* ZrS2 [P-3m1]: DFT-LDA theoretical energy band gap 0.5 eV; vs experimental value: band gap = 1.68 eV (n-type)
* Pb3Sn2TiO9 [Pm, monoclinic], (001) plane strained biaxially by +1.6%: DFT (PBEsol) unit cell dimension a 4.184 Å, cell parameter along the b axis 4.093 Å, lattice constant c 11.93 Å, mass density 8.540 g/cm3, average nearest-neighbour interatomic distance 2.066 Å, shortest Pb–neighbor distance in the first coordination shell 2.376 Å